First-principles data

wurtz-stannite AgCd<sub>2</sub>GaS<sub>4</sub> by derived from HSE06, and from the study of doping limits (r2SCAN, against HSE06's band edges) => energy difference between the n-type and p-type doping limits 1.27 eV
In6 Se7 (P2<sub>1</sub>/m) by derived from HSE06, and from the study of doping limits (r2SCAN+rVV10, against HSE06's band edges) => energy difference between the n-type and p-type doping limits 0.17 eV